First-principles data

alpha-Al2O3 (space group R-3c), interstitial Ru, charge -2, atom: Al with 4 O at 1.78 to 2.32 Å and 1 Ru at 2.18 Å, 2.2 Å from the defect / PBEsol ΔSCF on r2SCAN geometries (remark: such values missed their lab check, which had only other elements) / EB(Al 2p) − EB(Al 2p, perfect crystal): -2.31 eV
wurtzite aluminum nitride (space group P6_3mc, no. 186), vacant N site (Va_N), charge -1, atom: Al with 3 N at 1.90 to 1.94 Å, 1.9 Å from the defect / r2SCAN ΔSCF (remark: such values missed their lab check, which had only other elements; the ground state's spin is unsure) / EB(Al 2p) − EB(Al 2p, perfect crystal): -1.32 eV / initial-state Al 2p binding-energy shift with respect to the pristine crystal: -0.68 eV / core-hole screening component of the aluminum 2p XPS chemical shift vs. the defect-free crystal: -0.64 eV